DFT results

WMoSSe2Te [#156] was studied in SCAN+rVV10, where its volume per atom equals 21.0 Å³/atom.
Within PBEsol+DMFT, CaRuFeGe2 [#119] is found to have a largest paramagnetic-state d-shell local moment at long times of 1.447 Bohr magnetons, a maximum instantaneous local moment of a d shell of 2.132 Bohr magnetons and a quasiparticle mass enhancement of 2.618.